Simulation summary

Formula & Space group & Case & measured & Theory & Remark & E$_{surf}$ [J/m^2] \\
\hline
orthorhombic KNaMn$_{4}$As$_{2}$Te$_{2}$ (104) surface & Amm2 & - & - & r2SCAN+rVV10 & - & 0.61 \\
rhombohedral Na$_{6}$WO$_{6}$ (2-1-13) surface & R-3 & - & - & r2SCAN meta-GGA & - & 0.76 \\
rhombohedral TiMo$_{4}$Mn$_{3}$ (21-31) surface & R-3m & - & - & r2SCAN meta-GGA & - & 2.53 \\
Si2O3F2 & P6mm & (11-22) surface & - & r2SCAN meta-GGA & - & 0.87 \\
orthorhombic LiO$_{3}$ (110) surface & Imm2 & - & - & r2SCAN meta-GGA & - & 0.20 \\
cubic Mn$_{3}$Ni$_{24}$Sn$_{5}$ (100) surface & Pm-3m & - & - & r2SCAN meta-GGA & - & 1.94 \\
hexagonal GaSnSb (11-20) surface & P6$_{3}$/mmc & - & - & r2SCAN+rVV10 & - & 0.69 \\
cubic Sn$_{3}$Sb$_{4}$ (111) surface & P-43m & - & - & r2SCAN+rVV10 & perhaps lowered by a distortion & 0.60 \\
monoclinic MoMnC (11-1) surface & P2$_{1}$/c & - & - & DFT (PBEsol) & - & 2.57 \\
tetragonal Mg$_{2}$NiRh$_{5}$Si$_{2}$ (110) surface & P4/mbm & - & - & DFT (PBEsol) & - & 1.80 \\
trigonal Cr$_{2}$Ga (01-11) surface & P-3m1 & - & - & r2SCAN+rVV10 & - & 1.78 \\
cubic CdTe (211) surface & Pa-3 & - & - & r2SCAN+rVV10 & - & 0.43 \\
orthorhombic W$_{2}$Tc$_{2}$H$_{3}$ (100) surface & Pbam & - & - & r2SCAN meta-GGA & - & 2.35 \\
Cr2Mn2Ir3Pt & Pmm2 & (001) surface & - & r2SCAN meta-GGA & - & 1.84 \\
Ba2PbWO6 & Fm-3m & (100) surface & - & r2SCAN meta-GGA & perhaps lowered by a distortion & 0.45 \\
cubic NiIr$_{7}$ (331) surface & Fm-3m & - & - & r2SCAN meta-GGA & - & 2.82 \\
tetragonal Ti$_{4}$ON$_{4}$ (001) surface & I4/m & - & - & r2SCAN meta-GGA & - & 1.30 \\
anatase-type ZrO$_{2}$ (101) surface & - & - & ZrO2 (monoclinic, P21/c): mean surface energy = 2.9 J/m² (surface enthalpy, hydrated surface, averaged over facets, calorimetry on nanoparticles) & r2SCAN meta-GGA & - & 0.97 \\
orthorhombic HgCd$_{2}$TeSe$_{2}$ (132) surface & Imm2 & - & - & r2SCAN meta-GGA & - & 0.27 \\
perovskite InCrO$_{3}$ (121) surface & - & - & - & r2SCAN meta-GGA & - & 1.53 \\
monoclinic LaMoN$_{3}$ (22-1) surface & Cm & - & - & r2SCAN meta-GGA & - & 1.24 \\
Mn3AlC & Pm-3m & (310) surface & - & r2SCAN meta-GGA & - & 1.95 \\
Y3CuTe5 & Cm & (20-3) surface & - & r2SCAN meta-GGA & - & 0.42 \\
orthorhombic Cu$_{3}$MnGa$_{2}$Se$_{6}$ (010) surface & Fdd2 & - & - & r2SCAN meta-GGA & - & 0.45 \\
Nb2VCrAs4 & #10 & (110) surface & - & r2SCAN meta-GGA & - & 1.24 \\
InVMoF6 & Ima2 & (110) surface & - & r2SCAN meta-GGA & - & 0.55 \\
orthorhombic CsAgI$_{2}$ (110) surface & Cmc2$_{1}$ & - & - & r2SCAN meta-GGA & - & 0.13 \\
Ti3GaB8 & P6/mmm & (21-31) surface & - & r2SCAN meta-GGA & - & 2.44 \\
Ti2CrAl5 & P4/mmm & (001) surface & - & r2SCAN meta-GGA & - & 1.85 \\
triclinic Fe$_{4}$Si$_{5}$O$_{5}$(PO$_{4}$)(P$_{2}$O$_{7}$)$_{5}$ (1-10) surface & P1 & - & - & r2SCAN+U & - & 0.82 \\
cubic Rh$_{2}$Si (331) surface & Fm-3m & - & - & DFT (PBEsol) & - & 2.16 \\
monoclinic In$_{2}$Cr$_{2}$O$_{7}$ (100) surface & Cc & - & - & r2SCAN meta-GGA & - & 0.89 \\